Calculated properties

| compound | system | theory | remark | result |
|---|---|---|---|---|
| F diffusion into the Al-terminated θ-CuAl₂(001) surface | 1.4 F atoms per nm², from the lowest-energy adsorption site to the lowest-energy subsurface site at depth ≤ 2.15 Å | r2SCAN+rVV10 + harmonic transition-state theory on rescaled rev-vdW-DF2 geometries and vibrations | not checked against measurements; not fully relaxed | common logarithm of the first-order rate constant (s⁻¹) at 200 °C -12.6; common logarithm of the first-order rate constant (s⁻¹) at 300 °C -8.2; common logarithm of the first-order rate constant (s⁻¹) at 400 °C -5.2 |
| H migration toward the Si/Ti-terminated (0001) face of Ti₅Si₃ from just beneath it | θ_H = 2.1 nm⁻², IS: lowest subsurface minimum at depth ≤ 2.15 Å, FS: lowest on-surface minimum, tunneling factor omitted | RPBE + harmonic transition-state theory on rescaled rev-vdW-DF2 geometries and vibrations | not checked against measurements | common logarithm of the first-order rate constant (s⁻¹) at 200 °C 12.9; common logarithm of the first-order rate constant (s⁻¹) at 300 °C 12.9; common logarithm of the first-order rate constant (s⁻¹) at 400 °C 12.9 |
| amorphous SiOCN (hydrogen content 11 at.%, cell composition Si₄₀O₄₀N₁₈C₁₀H₁₄) | reaction Si-C + HBr → Si-Br + H-C of one molecule with one Si-C bond, one low-TS site: 2.03 Å Si–C bond, target Si with 1 O, 1 N and 2 C nearest neighbours, departing C with 4 Si nearest neighbours at angles of 99°, 115° and 116° to the bond | transition-state theory on r2SCAN+rVV10 | not checked against measurements; the glass is a bond-switching model; may be several orders of magnitude too high; the highest of 2 saddles; no tunnelling or back reaction | log10(k/s⁻¹) at 25 °C, with the molecule already next to the bond -8.4; log₁₀ k_eff (effective rate per bond in s⁻¹, equilibrium with 1 bar gas, 25 °C) -8.4 |
| vitreous ZrSiO₄ | reaction Si-O + NH3 → Si-NH2 + H-O of one molecule with one Si-O bond, attack at Si with 4 O nearest neighbors, breaking a typical 1.68 Å bond to O, which has 2 Si and 1 Zr neighbors and bond angles of 87° and 123° with that bond | transition-state theory on r2SCAN+rVV10 | not checked against measurements; a learned potential made the glass; other bonds change too; may be several orders of magnitude too high; the search is unsure in glasses with a metal; the highest of 3 saddles; includes the molecule's move from another atom, where it may react more easily; rough, as the saddle's unstable mode wasn't resolved; a higher saddle may lie on the way; no tunnelling or back reaction | log10(k/s⁻¹) at 25 °C, with the molecule already next to the bond -28.8 |